First-principles data

crystal	symmetry	system	functional	remark	formation energy from the elements [eV atom⁻¹]	experiment
cubic CsSe₂O₆	No. 227	-	PBE+D3	doubtful: it includes the strain energy of another functional's geometry	-0.63	-
orthorhombic Nb₂TaBaO₆	No. 38	-	r2SCAN	doubtful: it includes the strain energy of another functional's geometry	-2.48	-
monoclinic GeSiO₄	No. 5	C2 order with 12% unlike pairs	r2SCAN	doubtful: it includes the strain energy of another functional's geometry	-2.30	-
monoclinic Ta₂Zn₂NiO₈	No. 15	-	PBE+U	-	-2.54	-
rhombohedral Al₂GaInS₆	No. 146	-	PBE	-	-0.76	-
GaB3N3P	Pmm2	-	PBE+D3(BJ)	-	-0.35	-
monoclinic ZnMgSi₂O₆	No. 8	-	r2SCAN	doubtful: it includes the strain energy of another functional's geometry	-2.75	-
trigonal GaSc₂BBi₄	No. 156	-	PBE	-	0.23	-
hexagonal Ir₆TiBaSi₄	No. 191	-	PET-OMat-S (machine-learned potential)	-	-0.51	-
cubic CdPtBa₂C₆	No. 225	-	PBE	doubtful: it includes the strain energy of another functional's geometry	1.98	-
Lu4MnGe8	Pmm2	-	PBE	-	-0.50	-
trigonal GaInP₂	No. 156	-	r2SCAN	doubtful: it includes the strain energy of another functional's geometry	-0.40	-
cubic ReMo	No. 221	-	r2SCAN	doubtful: it includes the strain energy of another functional's geometry	0.07	-
cubic V₂CaO₆	No. 225	-	PBE	-	-2.39	V2CaO6 (C2/m): formation enthalpy = -2329.3 kJ/mol (single crystal, 298 K)
Ga2BiI	P-6m2	-	r²SCAN+rVV10	doubtful: it includes the strain energy of another functional's geometry	-0.04	-
CuZn3O4	P3m1	-	PBE	doubtful: it includes the strain energy of another functional's geometry	-1.28	-